Calculated properties

gas-phase protonolysis TS for SnH₃(CH₃) + H₂ → SnH₄ + CH₄, singlet-state reaction by ωB97X-D3(BJ) => incipient H–C bond distance 1.40 Å, Mayer bond index for the forming H-C bond 0.36
exit-channel complex of the protolysis Ni(CH₂CHCH₂)₂(g) + CH₃CH₂OH(g) → Ni(CH₂CHCH₂)(CH₃CH₂O)(g) + CH₃CHCH₂(g), singlet spin state by ωB97X-D3(BJ) => H–C separation for the bond created by the reaction 1.10 Å, MBO of the H–C bond that forms in the reaction 0.95
the transition state of the gas-phase protolysis Pt(CH3)3Cp + HCOOH → Pt(HCOO)(CH3)3 + CpH, singlet path by ωB97X-D3(BJ) => incipient H–C bond distance 1.41 Å, Mayer bond index for the forming H-C bond 0.48
gas-phase silylation MoH2(EtCp)2 + SiH4 → MoH2(EtCp)(SiH3) + EtCpH, EtCpH: 1-ethylcyclopentadiene by ωB97X-D3(BJ) => length of the newly formed H–C bond in the second product 1.11 Å, Mayer's bond order for the new hydrogen-carbon bond in the second-listed product 0.92
gas-phase protonolysis TS for Pt(CH₃)(NH₂)(CO)₂ + NH₃ → Pt(NH₂)₂(CO)₂ + CH₄, singlet-state reaction by ωB97X-D3(BJ) => incipient H–C bond distance 1.57 Å, Mayer bond index for the forming H-C bond 0.43
the transition state of the gas-phase protolysis Si(CH3)4 + HI → SiI(CH3)3 + CH4, singlet path by ωB97X-D3(BJ) => incipient H–C bond distance 1.20 Å, Mayer bond index for the forming H-C bond 0.58